DFT results

r²SCAN+rVV10//rev-vdW-DF2 gives CCCHCHCHCC adsorbed on Mo(110) (remark: the same calculation in rev-vdW-DF2 missed its lab check) an E_form using CH₄ gas and H₂ gas as references of 6.62 eV.

HISS predicts that Si on C's site near the interface of SiO2 on the polar faces of 4H-SiC (5.8 Å into the 4H-SiC from interface 2, the C face, (000-1), of 4H-SiC against SiO2, at a site bonded to 4 Si, Fermi level at the VBM of 4H-SiC, against Si and graphite) (remark: one site in one model; not checked against measurements) has a formation energy of the +2 charge state of 4.12 eV, a formation energy of the +1 charge state of 3.89 eV and a formation energy of the 0 charge state of 4.35 eV.

RPBE//rev-vdW-DF2 predicts that CH₃CCHCCH₃ adsorbed on RhAl(110) exposing both Al and Rh atoms (remark: the same calculation in rev-vdW-DF2 missed its lab check) has an E_form using CH₄ gas and H₂ gas as references of 6.26 eV.

rev-vdW-DF2 predicts that CH2C(CH2)C(CH2)CH2 adsorbed on Al-terminated RuAl(100) (remark: this method missed its lab check) has an E_form using CH₄ gas and H₂ gas as references of 4.34 eV.

rev-vdW-DF2 predicts that CH₃CH(C)NCHCNC(CH₂)CH₂ on Ni(111) (remark: this method missed its lab check) has an E_f [CH₄(g)/NH₃(g)/H₂(g) reference] of 8.77 eV.

optB88-vdW//rev-vdW-DF2 predicts that cyclo[C(CCH)CCHCHCH]* on Al/Ni-terminated NiAl(110) (remark: the same calculation in rev-vdW-DF2 missed its lab check) has an E_form using CH₄ gas and H₂ gas as references of 9.05 eV.

HSE06 (relaxed in HSE06) gives F on O's site in amorphous In-Ga-Zn oxide (In:Ga:Zn = 1:3:6) (at an O site originally bonded to Ga at 1.87 Å, Ga at 1.95 Å, Zn at 1.99 Å, Zn at 2.33 Å, Fermi level at the conduction band minimum, against ½F2 and ½O2) (remark: a learned potential made the glass; not checked against measurements; one site in one model) an energy required to form the defect in charge state +1 of -0.23 eV and an energy required to form the defect in charge state -1 of 0.58 eV.

rev-vdW-DF2 gives cyclic C(CH(CH)(CH₂))CCHC(CH₃)(O)CCH adsorbed on Ru(101̄5) (remark: this method missed its lab check) an E_f [CH₄(g)/H₂O(g)/H₂(g) reference] of 8.67 eV.

HISS gives oxygen vacancy near the a-SiO₂/a-InGaZnO₄ interface (layer: amorphous SiO₂, distance from interface 1: 1.6 Å, bonded atoms: 2 Si + 1 Zn, Fermi level: VBM of a-InGaZnO₄, reference: O₂ molecules) (remark: one site in one model; not checked against measurements) a formation energy of the +2 charge state of -1.42 eV and a formation energy of the 0 charge state of 6.16 eV.

RPBE//rev-vdW-DF2 predicts that Rh(CH2CHCH2)2 adsorbed on Rh(111) precovered with 5.7 CO per nm² (1.57 nm² cell) (remark: the same calculation in rev-vdW-DF2 missed its lab check on clean surfaces) has a formation energy relative to Rh(s), CH₄(g) and H₂(g) of 7.46 eV.

DD-PBE0 gives N on O's site in amorphous In-Ga-Zn oxide (In:Ga:Zn = 3:1:1) (at an O site originally bonded to In at 2.09 Å, In at 2.12 Å, In at 2.15 Å, Fermi level at the conduction band minimum, against ½N2 and ½O2) (remark: a learned potential made the glass; not checked against measurements, and a related check on crystals missed; one site in one model) an energy required to form the defect in charge state +1 of 5.66 eV and an energy required to form the defect in charge state -1 of 4.19 eV.

DFT-HSE06 predicts that fluorine interstitial defect in a-In-Ga-O, In/Ga = 1/2 (site occupied as fluoride at defect charge -1, F shared by two Ga cations 2.01 and 2.05 Å away, electron chemical potential at the CBM, ½F₂ reference state) (remark: a learned potential made the glass; not checked against measurements; one site in one model) has an energy required to form the defect in charge state -1 of -3.25 eV.